Computed values

According to r2SCAN, Cs$_3$PSeS$_2$ (space group Cc) (remark: doubtful) has a hole mass (harmonic mean over directions) of 2.359 m_e. According to r2SCAN+D4, 15R-SiC (space group R3m) (+0.75% shear strain between [11-20] and [1-100]) has a hole mass (harmonic mean over directions) of 0.595 m_e. As measured, unstrained SiC (4H, P63mc) has a hole mass of 1 m_e (density-of-states). According to optPBE-vdW, C$_{10}$H$_{11}$NTe (space group P$\bar{1}$) (2 GPa) (remark: doubtful) has a hole mass (harmonic mean over directions) of 1.830 m_e. According to r2SCAN, Sr$_9$Te$_2$SeC$_9$ (space group P$\bar{6}$2m) has a hole mass (harmonic mean over directions) of 0.668 m_e. At the rVV10 level, C$_{14}$H$_8$Se$_2$ (space group P2$_1$/c) (biaxial ε$_∥$ = -1%, (100) plane) shows a hole mass (harmonic mean over directions) of 2.076 m_e, an energy relative to the unstrained cell of 0.193 meV/atom and a mean in-plane stress, positive in tension of -0.282 GPa. According to PBEsol, PbCdSe$_2$ (space group P6$_3$mc) (-1.5% uniaxial deformation along [11$\bar{2}$0]) has a hole mass (harmonic mean over directions) of 1.071 m_e, an energy relative to the unstrained cell of 0.708 meV/atom and a uniaxial stress, positive in tension of -0.448 GPa. At the PBEsol level, SrLaGaO4 (space group I4mm) shows a hole mass (harmonic mean over directions) of 2.231 m_e. According to r2SCAN-L, Ba$_2$SiO$_4$ (space group P2$_1$/m) (remark: doubtful) has a hole mass (harmonic mean over directions) of 4.803 m_e. According to r2SCAN+D3(BJ)-ATM, C$_4$H$_{10}$N$_4$Se$_2$ (space group P2$_1$/c) has a hole mass (harmonic mean over directions) of 1.398 m_e. According to PBEsol, Na$_2$AuGaF$_6$ (space group C2/m) (remark: doubtful) has a hole mass (harmonic mean over directions) of 4.796 m_e. At the LDA level, Be$_6$CdHgSe$_8$ (space group F$\bar{4}$3m) shows a hole mass (harmonic mean over directions) of 0.374 m_e. According to r2SCAN, KTlZn$_2$P$_2$ (space group P$\bar{3}$m1) has a hole mass (harmonic mean over directions) of 0.224 m_e. According to PBEsol, MnNiSe$_2$O$_8$ (space group P$\bar{3}$m1) (remark: not the ground state; doubtful) has a hole mass (harmonic mean over directions) of 2.996 m_e. According to HSE06, Ta$_4$Os$_2$NiPdSn$_4$ (space group I$\bar{4}$) (biaxial ε$_∥$ = +1.5%, (001) plane) (remark: doubtful) has a hole mass (harmonic mean over directions) of 0.801 m_e. At the optB88-vdW level, wolframite-type InVO$_4$ (space group P2/c) (biaxial ε$_∥$ = -1%, (100) plane) shows a hole mass (harmonic mean over directions) of 1.177 m_e. According to LDA, C$_4$H$_5$N$_3$Te (space group P$\bar{1}$) has a hole mass (harmonic mean over directions) of 2.560 m_e.